DFT results

Pd$_{8}$AuAs$_{2}$ (C2/m); DFT (r2SCAN); zz component of the Au electric-field-gradient tensor in its principal axis system: 1.93 ×10²¹ V/m²; η$_{Q}$(Au): 0.77; unsigned quadrupole coupling constant (QCC) of Au: 25.6 MHz; Au NQR frequency ν$_{NQR}$ (highest line): 14.0 MHz
SrIr3Si7 (R-3c); DFT (r2SCAN); zz component of the Ir electric-field-gradient tensor in its principal axis system: 5.96 ×10²¹ V/m²; η$_{Q}$(Ir): 0.88
ZnPd$_{2}$AuO$_{6}$ (Cmmm); DFT (r2SCAN); zz component of the Au electric-field-gradient tensor in its principal axis system: 33.7 ×10²¹ V/m²; η$_{Q}$(Au): 0.26
HgSb$_{2}$ (Cmcm); r2SCAN+rVV10; zz component of the Hg electric-field-gradient tensor in its principal axis system: -21.9 ×10²¹ V/m²; η$_{Q}$(Hg): 0.16; unsigned quadrupole coupling constant (QCC) of Hg: 205 MHz; Hg NQR frequency ν$_{NQR}$ (highest line): 103 MHz
Sc$_{3}$NiIr$_{2}$Sn$_{3}$ (P-62m); DFT (r2SCAN); zz component of the Ir electric-field-gradient tensor in its principal axis system: 34.5 ×10²¹ V/m²; η$_{Q}$(Ir): 0.00; unsigned quadrupole coupling constant (QCC) of Ir: 680 MHz; Ir NQR frequency ν$_{NQR}$ (highest line): 340 MHz
NiPt (P4/nmm); DFT (r2SCAN); zz component of the Pt electric-field-gradient tensor in its principal axis system: 2.38 ×10²¹ V/m²; η$_{Q}$(Pt): 0.00
Hf$_{6}$CoPt$_{2}$ (Amm2); DFT (r2SCAN); zz component of the Pt electric-field-gradient tensor in its principal axis system: 28.7 ×10²¹ V/m²; η$_{Q}$(Pt): 0.86
Sr$_{4}$FeOsO$_{8}$ (Cmmm); r2SCAN+U; zz component of the Os electric-field-gradient tensor in its principal axis system: 6.29 ×10²¹ V/m²; η$_{Q}$(Os): 0.12; unsigned quadrupole coupling constant (QCC) of Os: 131 MHz; Os NQR frequency ν$_{NQR}$ (highest line): 65.6 MHz
Na3AuO2 (P42/mnm); DFT (r2SCAN); zz component of the Au electric-field-gradient tensor in its principal axis system: -54.4 ×10²¹ V/m²; η$_{Q}$(Au): 0.05; unsigned quadrupole coupling constant (QCC) of Au: 720 MHz; Au NQR frequency ν$_{NQR}$ (highest line): 360 MHz
Pt9AuGa2 (P4/mmm); DFT (r2SCAN); zz component of the Au electric-field-gradient tensor in its principal axis system: 2.03 ×10²¹ V/m²; η$_{Q}$(Au): 0.00; unsigned quadrupole coupling constant (QCC) of Au: 26.9 MHz; Au NQR frequency ν$_{NQR}$ (highest line): 13.4 MHz
Hf5Rh6Au (Immm); DFT (r2SCAN); zz component of the Au electric-field-gradient tensor in its principal axis system: -6.24 ×10²¹ V/m²; η$_{Q}$(Au): 0.08; unsigned quadrupole coupling constant (QCC) of Au: 82.5 MHz; Au NQR frequency ν$_{NQR}$ (highest line): 41.3 MHz
ScRhIr$_{6}$ (Fm-3m); DFT (r2SCAN); zz component of the Ir electric-field-gradient tensor in its principal axis system: 6.26 ×10²¹ V/m²; η$_{Q}$(Ir): 0.95; unsigned quadrupole coupling constant (QCC) of Ir: 124 MHz; Ir NQR frequency ν$_{NQR}$ (highest line): 70.4 MHz